Simulation summary

monoclinic Na₄AlSbO₆ [C2] was studied in r2SCAN + spin-orbit coupling, where its r2SCAN band gap with spin-orbit coupling equals 4.04 eV.
SnCl4·2H2O [Pbcn] was studied in r2SCAN + spin-orbit coupling, where its r2SCAN band gap with spin-orbit coupling equals 3.41 eV.
Within r2SCAN + spin-orbit coupling, orthorhombic RbNbWO₆ [Imma] is found to have a r2SCAN band gap with spin-orbit coupling of 3.02 eV.
Within r2SCAN + spin-orbit coupling, monoclinic Lu₄Al₂O₉ is found to have a r2SCAN band gap with spin-orbit coupling of 4.45 eV.